DFT results

We ran r²SCAN on a neutral vacancy on the antimony sublattice (V(Sb)) in Sb3Y5 (#193) (supercell of 32 atoms) and found that its mean density of states in a window of roughly ±0.4 eV centred on EF is 0.813 states/eV per atom.

When CaGaHfIr (#216) is calculated with PBEsol, the hole effective mass (harmonic mean over directions) is 0.561 m_0, the Hill shear modulus is 58.52 GPa, the E_VRH is 153.3 GPa, the elastic modulus C11 is 189.2 GPa, the elastic modulus C12 is 107.1 GPa and the elastic modulus C44 is 74.25 GPa.